DFT results

formula	space group	functional	compression modulus [GPa]
ZrTi6Sn4	R-3m	r2SCAN+rVV10	113
TiPb₃O₅	P2₁/m	DFT (r2SCAN)	47
Al₂Se₃	Cc	DFT (r2SCAN)	33
Fe₅GeB₂	I4/mcm	DFT (r2SCAN)	196
VTi₁₅N₁₆	Im-3m	DFT (r2SCAN)	293
Zr2CoCuGe2	Pmc21	r2SCAN+rVV10	150
Al₆FeSi₂	P-62m	DFT (r2SCAN)	102
CoMoAs	Pnma	DFT (r2SCAN)	216
Sn₂PbTe₃	P-3m1	r2SCAN+rVV10	46
OsPa	Cmcm	DFT (r2SCAN)	180
ZnPt₂Ca₂	Immm	DFT (r2SCAN)	87
Ru₂TmGe₂	I4/mmm	DFT (r2SCAN)	154
Pt₃Sr₂	R-3m	DFT (r2SCAN)	85
CuBa₂O₂Br	R-3m	DFT (r2SCAN)	45
ZnMn2Te4	Fd-3m	DFT (r2SCAN)	51
CoMg₇Li₈Rb₈O₁₆	Cm	DFT (r2SCAN)	59